Simulation summary

Crystal  Space group  Case  Functional  Remark  Result
Mo6CoPt  P4/mmm  -  DFT-r2SCAN  -  density of electronic states g(E) within roughly 0.4 eV on either side of the Fermi level 0.973 states/eV per atom
Rb2RhF6  P-3m1  -  DFT-PBEsol  -  density of electronic states g(E) within roughly 0.4 eV on either side of the Fermi level 0.569 states/eV per atom; spin polarization around the Fermi energy -59.77 %; largest single-site spin moment (m_max) 0.586 Bohr magnetons
L12 MnPt3  Pm-3m  Li substituting for Pt, 1 in 24  HSEsol  -  density of electronic states g(E) within roughly 0.4 eV on either side of the Fermi level 0.471 states/eV per atom; spin polarization around the Fermi energy 5.74 %; largest single-site spin moment (m_max) 4.295 Bohr magnetons
Y8PtSe3S4  R-3m  -  DFT-PBEsol  -  density of electronic states g(E) within roughly 0.4 eV on either side of the Fermi level 0.460 states/eV per atom
Ta3TiC2Sn2  P3m1  -  DFT (LDA)  -  density of electronic states g(E) within roughly 0.4 eV on either side of the Fermi level 0.487 states/eV per atom
Ca2Ru2O7  Imma  -  N12  -  density of electronic states g(E) within roughly 0.4 eV on either side of the Fermi level 0.614 states/eV per atom; spin polarization around the Fermi energy 3.77 %; largest single-site spin moment (m_max) 1.251 Bohr magnetons
Ti2B  C2/m  -  rSCAN  -  density of electronic states g(E) within roughly 0.4 eV on either side of the Fermi level 0.707 states/eV per atom
Y2Zn4GaAl3  P-4m2  Hg-for-Ga substitution, substituted fraction x = 1/4  r2SCAN-L  -  density of electronic states g(E) within roughly 0.4 eV on either side of the Fermi level 0.272 states/eV per atom
W3SnS7Se  P3m1  neutral interstitial F atom, supercell of 36 atoms  BEEF-vdW  -  density of electronic states g(E) within roughly 0.4 eV on either side of the Fermi level 0.128 states/eV per atom
Zr2MoGe2  P4/mbm  -  optB88-vdW  -  density of electronic states g(E) within roughly 0.4 eV on either side of the Fermi level 0.401 states/eV per atom
Ti3VRu2Si4  Amm2  -  DFT-r2SCAN  -  density of electronic states g(E) within roughly 0.4 eV on either side of the Fermi level 0.582 states/eV per atom; spin polarization around the Fermi energy -2.04 %; largest single-site spin moment (m_max) 1.367 Bohr magnetons
La4IrSe2S  P2/m  neutral Se antisite on the S site, supercell of 32 atoms  DFT-PBEsol  -  density of electronic states g(E) within roughly 0.4 eV on either side of the Fermi level 0.691 states/eV per atom
K2PdNiH6  P-3m1  Fe substituting for Ni, 1 in 6  r2SCAN+rVV10  -  density of electronic states g(E) within roughly 0.4 eV on either side of the Fermi level 0.105 states/eV per atom; spin polarization around the Fermi energy -21.46 %; net spin magnetization integrated over the cell 1.981 Bohr magnetons; largest single-site spin moment (m_max) 1.547 Bohr magnetons
L12 VCo3  -  Ge-for-Co substitution, substituted fraction x = 1/24  DFT-HSE06  -  density of electronic states g(E) within roughly 0.4 eV on either side of the Fermi level 0.350 states/eV per atom
ScZr2InN  P4/mmm  neutral Sc antisite on the Zr site, supercell of 30 atoms  r2SCAN+rVV10  -  density of electronic states g(E) within roughly 0.4 eV on either side of the Fermi level 0.592 states/eV per atom
La2Cu2O5  Pbam  Ta-for-Cu substitution, substituted fraction x = 1/8  r2SCAN+SOC  doubtful: the average over energy may be far from the value at the Fermi level itself, and can even change the other way  density of electronic states g(E) within roughly 0.4 eV on either side of the Fermi level 0.194 states/eV per atom